DFT results

Q: What does HSE06 give for Cu2AlInO4 in P3m1 (1 + 1 superlattice)?
A: The magnetic moment per atom is 0.14 μB/atom.

Task: estimate the LAK result for Hf1 O4 V1 in P-421m (m/n superlattice, m = 2, n = 2).
Answer: magnetic moment per atom 0.17 μB/atom

Task: estimate the PBE result for Li2VS2 in Fmm2.
Answer: magnetic moment per atom 0.37 μB/atom

Task: estimate the PBEsol result for Fe1 Si2 W1 in Amm2.
Answer: magnetic moment per atom 0.22 μB/atom